Within HSE06+D3(BJ), H_i near the a-HfO2/1L-WS2 interface (0.4 Å into the monolayer WS2 from interface 2, bonded to 1 O at charge +1, bonded to 1 Hf at charge -1) (remark: one site in one model; one charge is only metastable; this method missed its lab check) is found to have a thermodynamic charge transition level ε(+1/0) relative to the valence band maximum of monolayer WS2 of 4.27 eV, a transition level below conduction band of monolayer WS2 (+1/0) of -2.20 eV, a thermodynamic transition level ε(+1/0) relative to the valence band maximum of amorphous HfO2 of 5.62 eV, a conduction band minimum of amorphous HfO2 minus the (+1/0) charge transition level of -0.07 eV, a thermodynamic charge transition level ε(+1/-1) relative to the valence band maximum of monolayer WS2 of 2.60 eV and a transition level below conduction band of monolayer WS2 (+1/-1) of -0.53 eV.